rev-vdW-DF2 run on NH2 adsorbed on Ru(10-15) precovered with 0.6 cymene per nm², 1.69 nm² cell, cymene: p-cymene (remark: this method missed its lab check on clean surfaces; the search may have missed a lower arrangement of the layer; the clean surface's cell may differ in width) finished: adsorption energy penalty vs. the clean surface (positive = weaker binding) = 0.04 eV
RPBE//rev-vdW-DF2 run on H2O(ads) on (CH3)3CN-precovered Mo(321) with a (CH3)3CN areal density of 3.0 × 10^14 cm⁻², 1.67 nm² cell (remark: the same calculation in rev-vdW-DF2 missed its lab check on clean surfaces; the layer rearranges into a lower form than its reference; the search may have missed a lower arrangement of the layer; the clean surface's cell may differ in width) finished: adsorption energy penalty vs. the clean surface (positive = weaker binding) = 0.28 eV